First-principles data

Crystal  Case  Theory  Remark  Result
heavily doped InAs (F-43m) with 3.12% substitution of In by Cd ([Cd] = 5.6×10²⁰ cm⁻³)  periodically arranged neutral impurities, cell dimensions from r2SCAN+rVV10 for the undoped crystal, no spin-orbit interaction  LAK on r²SCAN geometries  not checked against measurements  impurity scattering potential for holes (rms matrix element times cell volume) at q = 0.52 Å⁻¹ and 0.24 eV from the valence band edge 53 eV Å³
2H-MoTe2 (P63/mmc) with Nb on 3.12% of the Mo sites (4.1×10²⁰ cm⁻³)  bulk layered crystal, periodic array of neutral dopants, at the undoped r2SCAN+rVV10 lattice, no spin-orbit coupling  r²SCAN on r²SCAN+rVV10 geometries  not checked against measurements  impurity scattering potential for holes (rms matrix element times cell volume) at q = 0.89 Å⁻¹ and 0.13 eV from the valence band edge 35 eV Å³
0.463 at.% B-substituted Si (Fd-3m, impurity density 2.3×10²⁰ cm⁻³)  non-SOC calculation, ordered array of neutral impurities, host at its undoped r2SCAN lattice constants  LAK on r²SCAN geometries  not checked against measurements  impurity scattering potential for holes (rms matrix element times cell volume) at q = 0.39 Å⁻¹ and 0.12 eV from the valence band edge 47 eV Å³
heavily doped InP (F-43m) with 3.12% substitution of In by Mg ([Mg] = 6.1×10²⁰ cm⁻³)  periodically arranged neutral impurities, cell dimensions from r2SCAN+rVV10 for the undoped crystal, no spin-orbit interaction  r2SCAN  not checked against measurements  impurity scattering potential for holes (rms matrix element times cell volume) at q = 0.53 Å⁻¹ and 0.23 eV from the valence band edge 19 eV Å³
Si:Ga (Fd-3m, 3.12 at.% substitutional, N_Ga = 1.5×10²¹ cm⁻³)  non-SOC calculation, ordered array of neutral impurities, host at its undoped r2SCAN lattice constants  r2SCAN  not checked against measurements  impurity scattering potential for holes (rms matrix element times cell volume) at q = 0.82 Å⁻¹ and 0.32 eV from the valence band edge 97 eV Å³
In-doped Si3Ge (P-4m2, 1.5×10²¹ cm⁻³, 12.5% of Ge sites substituted)  periodically doped ordered alloy, neutral impurities, r2SCAN cell parameters from before doping, excluding SOC  r2SCAN  not checked against measurements  impurity scattering potential for holes (rms matrix element times cell volume) at q = 0.81 Å⁻¹ and 0.34 eV from the valence band edge 140 eV Å³
MoS2 (2H polytype, P63/mmc) containing 3.7×10²⁰ V atoms per cm³ on 2% of its Mo lattice sites  bulk layered structure, periodically repeated neutral impurities, r2SCAN+rVV10 lattice of the pure host, spin-orbit coupling not included  r²SCAN on r²SCAN+rVV10 geometries  not checked against measurements  impurity scattering potential for holes (rms matrix element times cell volume) at q = 0.46 Å⁻¹ and 0.31 eV from the valence band edge 110 eV Å³
InAs (F-43m) with Ge on 6.25% of the As sites (1.1×10²¹ cm⁻³)  periodic array of neutral dopants, at the undoped r2SCAN+rVV10 lattice, no spin-orbit coupling  r2SCAN  not checked against measurements  impurity scattering potential for holes (rms matrix element times cell volume) at q = 0.73 Å⁻¹ and 0.26 eV from the valence band edge 120 eV Å³
1.56 at.% Al-substituted Ge (Fd-3m, impurity density 6.8×10²⁰ cm⁻³)  periodically repeated neutral dopants, lattice constants fixed at the undoped r2SCAN values, no SOC, L-point conduction band edge  HSE06 on r²SCAN geometries  not checked against measurements  impurity scattering potential for holes (rms matrix element times cell volume) at q = 0.55 Å⁻¹ and 0.38 eV from the valence band edge 46 eV Å³
heavily doped InAs (F-43m) with 3.7% substitution of In by Zn ([Zn] = 6.6×10²⁰ cm⁻³)  periodically arranged neutral impurities, cell dimensions from r2SCAN+rVV10 for the undoped crystal, no spin-orbit interaction  LAK on r²SCAN geometries  not checked against measurements  impurity scattering potential for holes (rms matrix element times cell volume) at q = 0.60 Å⁻¹ and 0.28 eV from the valence band edge 12 eV Å³
S-site-doped 2H-MoS2 (P63/mmc) with an atomic ratio As/(S + As) of 1% (3.7×10²⁰ cm⁻³)  bulk layered structure, periodically repeated neutral impurities, r2SCAN+rVV10 lattice of the pure host, spin-orbit coupling not included  TASK on r²SCAN+rVV10 geometries  not checked against measurements  impurity scattering potential for holes (rms matrix element times cell volume) at q = 0.46 Å⁻¹ and 0.31 eV from the valence band edge 93 eV Å³